First-principles data

Ge<sub>2</sub>NbO<sub>6</sub>Zr (P4/mmm, No. 123)
functional: DFT (PBEsol)
remark: doubtful: it includes the strain energy of another functional's geometry
energy of formation: -1.97 eV/atom